Simulation summary

With r2SCAN+rVV10//rev-vdW-DF2, we obtain for the reaction CH3CHCH* → CH2CHCH* + H* on Hf/N-terminated HfN(100) (remark: the same calculation in rev-vdW-DF2 missed its lab check; the program warned about an electronic state) an activation energy from the adsorbed reactant of 1.07 eV.
Calculations on the reaction AlFI* → AlF* + I* on Al/Ni-terminated NiAl(110) with rev-vdW-DF2 (remark: this method missed its lab check) yield an activation energy from the adsorbed reactant of 0.15 eV.